Computed values

## bixbyite indium sesquioxide, Mg_In-Hf_In pair, charge +1, spin 1/2, on the In site with 6 O at a mean 2.18 Å and the In site with 6 O at a mean 2.19 Å, about C1 symmetry, nucleus: In with 5 O at 2.09 to 2.19 Å, 2.58 Å from the atom with the most spin
PBEsol on HSE06 geometries results
remark: the isotropic part lacks core polarization
indium-115 isotropic HFC constant: -123 MHz
¹¹⁵In dipolar hyperfine coupling T (A∥ = A_iso + 2T): 1.29 MHz

## zinc-blende indium(III) phosphide in F-43m, Ga_P center, charge 0, spin 1, about C3v symmetry, nucleus: In with 4 P at 2.56 Å, 4.92 Å from the atom with the most spin, mean of 3 alike
r²SCAN on HSE06 geometries results
remark: the ground state is unsure; the isotropic part lacks core polarization; in a test radical the isotropic part was over 25% off the all-electron value
indium-115 isotropic HFC constant: -12.9 MHz
¹¹⁵In dipolar hyperfine coupling T (A∥ = A_iso + 2T): -0.56 MHz

## indium gallium zinc oxide in P2/m, Vac_In-N_O pair, Ga and Zn ordered in rows, charge -1, spin 1/2, on the In site with 6 O at a mean 2.19 Å and the O site with 1 Ga and 3 In at a mean 2.15 Å, about C1 symmetry, nucleus: In with 6 O at 2.08 to 2.31 Å, 3.11 Å from the atom with the most spin
HSE06 results
remark: this charge is never the stable one; the isotropic part lacks core polarization
indium-115 isotropic HFC constant: 11.2 MHz
¹¹⁵In dipolar hyperfine coupling T (A∥ = A_iso + 2T): 1.81 MHz

## wurtzite GaN in P63mc, F on N's site next to In on Ga's site, charge +1, spin 1/2, about Cs symmetry, nucleus: In with 3 N at 2.12 Å, part of the defect and with the most spin
r²SCAN on HSE06 geometries results
remark: this charge is never the stable one; the isotropic part lacks core polarization
indium-115 isotropic HFC constant: 3544 MHz
¹¹⁵In dipolar hyperfine coupling T (A∥ = A_iso + 2T): 115 MHz